First-principles data

crystal  symmetry  theory  result
Cd7Se6Te  R3m  MACE-MPA-0 (machine-learned potential)  B_0 38 GPa
Al7Ag2Y3  R-3m  DFT (r2SCAN)  E_f -0.51 eV per atom